Simulation summary

## Cs2MgSnTe4 [I-42m]
GGA-PBEsol results
bulk modulus B_0: 17 GPa

## monoclinic MoNbCN [P2_1/m, No. 11]
PET-OMat-S (machine-learned potential) results
bulk modulus B_0: 255 GPa

## Li2Ga2SSe3 [C2]
r²SCAN results
bulk modulus B_0: 42 GPa

## monoclinic CdHg2MgSSe3 [Pm, No. 6]
GGA-PBEsol results
bulk modulus B_0: 51 GPa

## tetragonal TaIr2Ni [P4/mmm, No. 123]
GGA-PBEsol results
bulk modulus B_0: 313 GPa

## H6O2ICl [R3m]
PBEsol+D3(BJ) results
bulk modulus B_0: 12 GPa

## trigonal W2HfSi2C5 [P3m1, No. 156]
PET-MAD-S 1.6 (machine-learned potential) results
bulk modulus B_0: 205 GPa

## orthorhombic TiWCN [Amm2, No. 38]
GGA-PBEsol results
bulk modulus B_0: 322 GPa

## monoclinic Sr5MgS6 [C2/m, No. 12]
SevenNet-0 (machine-learned potential) results
bulk modulus B_0: 50 GPa

## tetragonal Sn4S5 [I4/m, No. 87]
LDA results
bulk modulus B_0: 55 GPa

## monoclinic SrPb2Br5Cl [Cm, No. 8]
PET-OMat-S (machine-learned potential) results
bulk modulus B_0: 12 GPa

## triclinic AgHg2I5 [P1, No. 1]
MACE-MPA-0+D3(BJ) (machine-learned potential) results
bulk modulus B_0: 10 GPa

## trigonal Ba2CN2F2 [P-3m1, No. 164]
PET-MAD-S 1.6 (machine-learned potential) results
bulk modulus B_0: 55 GPa

## monoclinic TiNb5N3 [Cm, No. 8]
GGA-PBEsol results
bulk modulus B_0: 267 GPa

## RbCdTlCl6 [P312]
GGA-PBEsol results
bulk modulus B_0: 15 GPa

## ScAuPtZn [F-43m]
HSE results
bulk modulus B_0: 134 GPa

## orthorhombic Ti6Nb2VZn3 [Cmmm, No. 65]
SevenNet-l3i5 (machine-learned potential) results
bulk modulus B_0: 114 GPa

## cubic TiTaMo2 [Fm-3m, No. 225]
PET-OMAD-S (machine-learned potential) results
bulk modulus B_0: 186 GPa

## Bi4Se4Br3Cl [Cm]
rVV10 results
bulk modulus B_0: 26 GPa

## monoclinic Ta2SiGe [P2/m, No. 10]
GGA-PBEsol results
bulk modulus B_0: 184 GPa

## orthorhombic Ba3SrSbBr5 [Imm2, No. 44]
PET-OMat-S+D3(BJ) (machine-learned potential) results
bulk modulus B_0: 22 GPa

## tetragonal LiCaP [P4/nmm, No. 129]
GGA-PBEsol results
bulk modulus B_0: 53 GPa

## orthorhombic Cd3Pd3Zn2 [Immm, No. 71]
GGA-PBEsol results
bulk modulus B_0: 126 GPa

## rhombohedral BaRh2In [R-3m, No. 166]
PET-OMAD-S (machine-learned potential) results
bulk modulus B_0: 65 GPa